Computed values

Task: estimate the r2SCAN result for Sc3Ni2 (space group R-3, #148).
Answer: magnetic moment 0.00 μB per atom

Q: What does PBEsol give for Ac3Bi2Te (space group Immm)?
A: The volume is 38.2 Å³ per atom.

Q: What does Boltzmann equation in the hybrid HSE06 give for NiTiWO6 (space group P4_2nm, #102) (temperature: 300, grain: 50)?
A: The mean width of the phonons, as a share of their frequency, at 300 K by the Boltzmann equation in HSE06 is 2.80 % and the share of the lattice thermal conductivity that is tunnelling between modes at 300 K by the Boltzmann equation in HSE06 is 11.09 %.

Task: estimate the the Boltzmann equation for a metal (on r²SCAN's electron-phonon coupling, with PBEsol's spin-orbit correction) result for Pd2PtAg (space group Cmmm).
Answer: mean free path of electrons at 300 K in r2SCAN, with any correction for spin-orbit coupling 8.2 nm, phonon-limited resistivity at 300 K in r2SCAN, with any correction for spin-orbit coupling 11.92 μΩ cm, resistivity at 300 K of a square wire 8 nm wide in r2SCAN, with any correction for spin-orbit coupling 14.5 μΩ cm, Drude lifetime of the electrons at 300 K in r2SCAN, with any correction for spin-orbit coupling 13.1 fs, ratio of the highest to the lowest resistivity by direction 1.49 and phonon-limited resistivity at 300 K along the best direction 9.63 μΩ cm

Q: What does Meep, on r²SCAN give for Sr2NiSi (space group Pmmn, #59)?
A: The wire-grid extinction ratio at 365 nm is 20.9 dB and the wire-grid transmittance at 365 nm is 66 %.

Task: estimate the r2SCAN result for the (111) surface of BaPdGa (space group P213).
Answer: surface energy 0.76 J/m²

Task: estimate the r2SCAN result for SrZn2Sn2 (space group P21/m).
Answer: ratio of the second-greatest to the greatest of the three principal plasma energies 0.97, share of sunlight that a flat surface absorbs 42 %, transmittance of daylight through a film 10 nm thick 16 %, plasmonic quality −ε1/ε2 at 800 nm 0.00, reflectance at 800 nm 50 % and contrast of the reflectance between polarisations at 800 nm 11 points

When BaSiO3 (P212121) is measured, the density is 4.399 g/cm³ (orthorhombic, 298 K).
Q: What does r2SCAN give for orthorhombic barium metasilicate?
A: The density is 4.41 g/cm³, the energy above competing phases is 15 meV/atom and the cohesive energy is 6.27 eV/atom.

Task: estimate the r²SCAN+rVV10 result for the Sn2SeS(001) surface (space group P2_1/m, #11).
Answer: surface energy 0.26 J/m²

Task: estimate the r²SCAN, for the best-conducting or the mean polarisation result for Ti3TaAl2C2 (space group P3m1, #156) (remark: above a zero of ε1 at 0.80 eV that is too damped to count).
Answer: energy of the lowest plasmon for the best-conducting or the mean polarisation 17.34 eV

Q: What does r2SCAN give for the Mn4FeAl5(001) surface (space group P4/mmm, #123)?
A: The surface energy is 2.11 J/m².

Task: estimate the r²SCANh result for monoclinic monocalcium gallate.
Answer: magnetic moment 0.00 μB per atom

Task: estimate the r2SCAN result for Zr4Ni2N (space group Fd-3m).
Answer: formation energy -0.84 eV per atom

As measured, Nd2O3 (P-3m1) has a band gap of 4.6 eV.
Task: estimate the HSE06 result for Nd2O3 (neodymia) (space group R-3c, #167) (remark: 4f levels left out).
Answer: calculated band gap 5.27 eV

Task: estimate the HSE06 result for TiV2O4 (space group Imma) (temperature: 300, grain: 50) (remark: without scattering by spins).
Answer: lattice thermal conductivity in its best direction at 300 K by the Boltzmann equation in HSE06 20.65 W/(m K), mean lattice thermal conductivity with one isotope of each element at 300 K by the Boltzmann equation in HSE06 13.05 W/(m K), lattice thermal conductivity along a at 300 K by the Boltzmann equation in HSE06 8.40 W/(m K), lattice thermal conductivity along b at 300 K by the Boltzmann equation in HSE06 20.65 W/(m K) and lattice thermal conductivity along c at 300 K by the Boltzmann equation in HSE06 9.95 W/(m K)

Q: What does Boltzmann equation in the hybrid HSE06 give for Cd4OS3 (space group P-43m, #215)?
A: The share of the lattice thermal conductivity that is tunnelling between modes at 300 K by the Boltzmann equation in HSE06 is 1.69 %, the ratio of the best direction's lattice thermal conductivity to the worst's at 300 K by the Boltzmann equation in HSE06 is 1.00, the lattice thermal conductivity in its worst direction at 300 K by the Boltzmann equation in HSE06 is 8.02 W/(m K), the mean width of the phonons, as a share of their frequency, at 300 K by the Boltzmann equation in HSE06 is 1.08 %, the mean lattice thermal conductivity at 300 K by the Boltzmann equation in HSE06 is 8.02 W/(m K) and the mean lattice thermal conductivity in HSE06 at 300 K in grains of 20 nm is 2.25 W/(m K).

Q: What does r²SCAN+rVV10 give for Pd3Ge4 (space group R-3m)?
A: The ratio of the second-greatest to the greatest of the three principal plasma energies is 1, the share of sunlight that a flat surface absorbs is 32 %, the transmittance of daylight through a film 10 nm thick is 25 %, the plasmonic quality −ε1/ε2 at 633 nm is 0.42, the reflectance at 633 nm is 59 % and the contrast of the reflectance between polarisations at 633 nm is 18 points.

Q: What does r2SCAN give for Ti3WC4 (space group R-3m, #166)?
A: The density is 7.67 g/cm³, the energy above competing phases is 57 meV/atom, the cohesive energy is 7.31 eV/atom and the states at Fermi level is 0.23 per eV per atom.

Q: What does r²SCAN+rVV10 give for the InSn2S4(10-1) surface (space group C2/m, #12)?
A: The work function is 5.27 eV.

Task: estimate the r2SCAN result for the NbCoAs(112) surface (space group Pnma, #62).
Answer: work function 4.36 eV

Task: estimate the isotropic Eliashberg theory in r²SCAN result for Zr2InC MAX phase.
Answer: superconducting temperature by isotropic Eliashberg theory 0.0 K

Task: estimate the HSE06 with spin-orbit coupling, on the junction's k-mesh result for inverse spinel Zn2SnO4 (space group Imma) (plane: (1 0 0), donors: 5, acceptors: 5, bias: 0.3, permittivity: 2.8).
Answer: calculated band gap of the junction's crystal, with spin-orbit coupling 2.82 eV

Q: What does r2SCAN give for LaGa2H2 (space group P-3m1, #164)?
A: The density is 6.40 g/cm³, the energy above competing phases is -14 meV/atom, the cohesive energy is 3.43 eV/atom and the states at Fermi level is 0.16 per eV per atom.

Task: estimate the HSE06 result for Ca3Al2O6 (C3A) (space group R3, #146).
Answer: calculated band gap 5.14 eV